Calculated properties

CoPO4 [Cc] was studied in a test of r2SCAN+U+rVV10's magnetic order (no splitting calculated) (remark: not an altermagnet), where its mean AM spin splitting at the HSE06 level equals 0.000 eV.